Simulation summary

At the PBE+D3(BJ) level, Sb₄OSe₄Te [Cm] (-1% biaxial strain in the (100) plane) shows a calculated band gap of 0.00 eV.
At the DFT-r2SCAN level, Cs₂BiPb₃ [R-3m] shows a calculated band gap of 0.00 eV.
According to DFT-PBE, PbVNSb [P3m1] has a calculated band gap of 0.00 eV.
According to GW (G0W0 from PBE), Si₅Ge₃ [P-43m] (+2.4% biaxial strain in the (111) plane, other dimensions held) has a calculated band gap of 0.84 eV.
At the LAK level, Zr₂CN [P-3m1] shows a calculated band gap of 0.00 eV.
At the DFT-PBEsol level, MgCdF4 [Cmmm] (+0.5% biaxial strain in the (001) plane) shows a calculated band gap of 4.07 eV.
According to PBE+D3(BJ), GeSi₅C₆ [P31m] (-0.5% biaxial strain in the (10-10) plane) has a calculated band gap of 2.38 eV.
According to GW (G0W0 from PBE), LaYSe3 [P3m1] has a calculated band gap of 2.47 eV.